## InBAl2Sb2P2 (space group No. 25)
PBEsol results
mean distance from P to its nearest neighbour: 2.305 Å

## Cs4Sb3P3 (space group Cm)
PBE results
mean distance from P to its nearest neighbour: 2.142 Å